First-principles data

rock-salt magnesium selenide [Fm-3m, No. 225], (001) slab, 13.6 Å slab by DFT-LDA => conduction band minimum below the vacuum level 3.7 eV
Al5InTe3Se3, 2D sheet by DFT-LDA (remark: doubtful) => conduction band minimum below the vacuum level 4.3 eV
Cd2V2O7 [C2/m], (110) surface, 5.4 Å film by rSCAN => conduction band minimum below the vacuum level 4.7 eV
Cd2STe [P3m1, No. 156], (11-20) slab, 6.5 Å slab by HSE => conduction band minimum below the vacuum level 3.5 eV
LaYO3 (lanthanum yttrium oxide) [C2/m, No. 12], (001) slab, 22.9 Å slab by DFT-LDA => conduction band minimum below the vacuum level 1.7 eV
ScLuO3 [C2/m, No. 12], (001) slab, 11.7 Å slab by GGA-PBEsol => conduction band minimum below the vacuum level 2.2 eV
In6TeSe2S3 [Cm], sheet, 1 layer by r²SCAN+D3(BJ) (remark: doubtful) => conduction band minimum below the vacuum level 4.4 eV
ScInN2 [Pmmn, No. 59], (010) slab, 9.0 Å slab by RPBE => conduction band minimum below the vacuum level 2.4 eV
BP, (110) film, about 11 Å thick by DFT-LDA => conduction band minimum below the vacuum level 5.6 eV
VF4 (vanadium tetrafluoride), O incorporated on the F sublattice (O(F)) (1-fold site) in a sheet, O doping level: 12.5% by PBE+U (remark: doubtful) => conduction band minimum below the vacuum level 6.8 eV
Mo2TeS3 [Cm, No. 8], 2D sheet, number of layers: 1 by PBE+D3(BJ) (remark: doubtful) => conduction band minimum below the vacuum level 3.5 eV
MoSeTe [P-3m1], sheet, 1 layer by DFT-LDA (remark: doubtful) => conduction band minimum below the vacuum level 3.8 eV